DFT results

BeSnO₃ (space group No. 167) by HSE → energy of formation -2.06 eV per atom
IBr (space group No. 63) by r2SCAN+D4 → energy of formation -0.07 eV per atom [expt.: IBr (Cmc21): formation enthalpy = -10.5 kJ/mol (298 K)]
L12 Pd3Au (space group Pm-3m) by GGA-PBEsol → energy of formation -0.05 eV per atom
SrCuSF (space group No. 129) by r²SCAN → energy of formation -2.31 eV per atom
Zr₄CN₃ (space group No. 166) by GGA-PBEsol → energy of formation -1.70 eV per atom
Cs₃SbSe₄ (space group No. 36) by r2SCAN+rVV10 → energy of formation -1.05 eV per atom
RhI2Cl (space group Cmc21) by r2SCAN+rVV10 → energy of formation -0.54 eV per atom
PbIn₂O₄ (space group No. 227) by r²SCAN → energy of formation -1.62 eV per atom
Ba2TiSnO6 (space group R-3m) by r²SCAN → energy of formation -2.93 eV per atom
Y8B9F8 (space group Amm2) by r2SCAN+rVV10 → energy of formation -2.25 eV per atom
BiMnS₂Br (space group No. 12) by r2SCAN+rVV10 → energy of formation -0.85 eV per atom
CuPaCl6 (space group R-3) by r²SCAN → energy of formation -1.74 eV per atom